Simulation summary

r2SCAN molecular dynamics predicts that the recoil ejection of SiH2 from the surface of H-passivated Si0.5Ge0.5(100)-2×1 (one H on every dimer atom) after an uptake of 0.8 HCl/nm² (SiH2 group with 2 Si–Si bonds to the solid and its Si at 1.84 Å below the outermost atom, launched as a whole with 6.202 eV along the outward normal, 1.22 nm² surface cell, T = 0 K, single trajectory) has a change in potential energy ΔU at t = 153.81 fs of 5.31 eV and a change in potential energy ΔU at t = 197.81 fs of 5.23 eV.
r2SCAN molecular dynamics predicts that the recoil ejection of SiH from the surface of Si(111), with one H on each top Si atom (kick 25° from the outward normal at a random open azimuth to the group SiH as a whole, which has 3 Si-Si bonds to the surface and whose Si lies 1.50 Å below the highest atom, 1.15 nm² cell at 0 K, one trajectory after a recoil of 10.03 eV) has a change in potential energy ΔU at t = 93.36 fs of 7.59 eV, a change in potential energy ΔU at t = 119.26 fs of 7.45 eV and a change in potential energy ΔU at t = 149.94 fs of 7.25 eV.
r2SCAN molecular dynamics gives one impact of a neutral 15 eV He atom on bare (100) face of W (θ = 0° from the surface normal, impact parameters b_1 = 1.18 Å and b_2 = 1.79 Å (both top-layer W), T_slab = 0 K, depth = 0 at the topmost host atom, negative above) (remark: one trajectory, not a mean) a change in potential energy ΔU at t = 0.5 fs of 0.05 eV, a change in potential energy ΔU at t = 2.9 fs of 0.18 eV, a change in potential energy ΔU at t = 5.3 fs of 0.50 eV, a change in potential energy ΔU at t = 7.8 fs of 1.46 eV, a change in potential energy ΔU at t = 10.5 fs of 5.43 eV and a change in potential energy ΔU at t = 11.1 fs of 6.38 eV.
r2SCAN molecular dynamics gives one impact of a neutral 5 eV Cl atom on bare m-HfO2(-111) surface (incident along the normal, aimed at a point 0.1 Å from the highest Hf atom, on a line that passes 1.69 Å from O at the top and 0.10 Å from Hf 0.9 Å below the top, slab at 0 K, depths below the host's highest atom, negative above it) (remark: one trajectory, not a mean) a change in potential energy ΔU at t = 1.3 fs of -0.09 eV, a change in potential energy ΔU at t = 13.2 fs of -0.23 eV, a change in potential energy ΔU at t = 24.9 fs of -0.59 eV, a change in potential energy ΔU at t = 36.2 fs of -0.96 eV, a change in potential energy ΔU at t = 51 fs of 3.76 eV and a change in potential energy ΔU at t = 53.2 fs of 3.99 eV.
r2SCAN molecular dynamics predicts that one impact of a neutral 6.8 eV Xe atom on bare (111) face of Pt (approach at 30° from perpendicular, extrapolated incoming path passing two first-layer Pt atoms at 0.97 and 1.60 Å, target temperature 0 K, depth increasing inward from the highest host atom) (remark: one trajectory, not a mean) has a change in potential energy ΔU at t = 357.1 fs of 1.45 eV.
r2SCAN molecular dynamics gives one impact of a neutral 15 eV Ar atom on rearranged form of amorphous SiO2 with F (target at 0 K, bombarded at normal incidence, line of incidence 0.56 Å from F (1.4 Å below the surface) and 0.92 Å from Si (2.3 Å below), depth zero at the highest host atom, negative on the vacuum side) (remark: the total energy wasn't well conserved; one trajectory, not a mean; a learned potential made the glass) a change in potential energy ΔU at t = 1.3 fs of -0.02 eV, a change in potential energy ΔU at t = 8.9 fs of 0.12 eV, a change in potential energy ΔU at t = 16.7 fs of 1.75 eV, a change in potential energy ΔU at t = 23.8 fs of 5.43 eV, a change in potential energy ΔU at t = 27.8 fs of 4.85 eV and a change in potential energy ΔU at t = 47.5 fs of 7.75 eV.
r2SCAN molecular dynamics predicts that the recoil ejection of O from the surface of initially bare TiN(100), then modified (N replaced by O: 8.4 per nm²) (kick along the outward normal to the O atom, which has 5 O-Ti bonds to the surface and lies 0.18 Å below the highest atom, 0.71 nm² cell at 0 K, one trajectory after a recoil of 9.712 eV) has a change in potential energy ΔU at t = 49.93 fs of 7.97 eV and a change in potential energy ΔU at t = 60.57 fs of 8.13 eV.
r2SCAN molecular dynamics gives the recoil ejection of Ge from the surface of bare Ge(111), with adatoms and rest atoms (2×2) (kick along the outward normal to the Ge atom, which has 3 Ge-Ge bonds to the surface and lies 0.73 Å below the highest atom, 1.66 nm² cell at 0 K, one trajectory after a recoil of 6.187 eV) a change in potential energy ΔU at t = 14.36 fs of 0.90 eV, a change in potential energy ΔU at t = 27.13 fs of 2.27 eV, a change in potential energy ΔU at t = 46.28 fs of 3.70 eV, a change in potential energy ΔU at t = 72.24 fs of 4.62 eV, a change in potential energy ΔU at t = 106.53 fs of 5.11 eV and a change in potential energy ΔU at t = 142.53 fs of 5.38 eV.
r2SCAN molecular dynamics predicts that the recoil ejection of H from the surface of β-Si3N4(0001) with 6.0 Cl and 6.0 NH per nm² (individual trajectory of hydrogen recoiling perpendicularly outward from 1.01 Å below the slab's highest atom, initial kinetic energy 5.4 eV, 1 H–N bond to the surface, 0 K, 1.50 nm² cell) has a change in potential energy ΔU at t = 1.81 fs of 2.09 eV, a change in potential energy ΔU at t = 4.44 fs of 4.21 eV, a change in potential energy ΔU at t = 10.61 fs of 5.08 eV, a change in potential energy ΔU at t = 20.3 fs of 5.10 eV, a change in potential energy ΔU at t = 28.58 fs of 5.10 eV and a change in potential energy ΔU at t = 36.31 fs of 5.03 eV.
r2SCAN molecular dynamics gives one impact of a neutral 14 eV Ar atom on graphite(0001) surface (approach at 45° from perpendicular, extrapolated incoming path passing two first-layer C atoms at 2.00 and 1.01 Å, target temperature 0 K, depth increasing inward from the highest host atom) (remark: one trajectory, not a mean) a change in potential energy ΔU at t = 45.6 fs of 4.45 eV, a change in potential energy ΔU at t = 57.7 fs of 4.73 eV, a change in potential energy ΔU at t = 69.6 fs of 4.54 eV, a change in potential energy ΔU at t = 81.5 fs of 3.93 eV, a change in potential energy ΔU at t = 93.2 fs of 4.03 eV and a change in potential energy ΔU at t = 105 fs of 4.09 eV.